DFT results

With r2SCAN+U shifted to the HSE06 gap, we obtain for BaNi(CO$_3$)$_2$ (space group R-3m) an ordinary refractive index at 589 nm of 1.79 and a real part of the refractive index for E ∥ c at 589 nm of 1.59. Calculations on PbN2S2 (space group P212121) with r2SCAN+rVV10 shifted to the HSE06 gap yield an a-axis refractive index at 589 nm of 2.95, an index of refraction along b at a wavelength of 589 nm of 2.84 and a real part of the refractive index for E ∥ c at 589 nm of 3.48.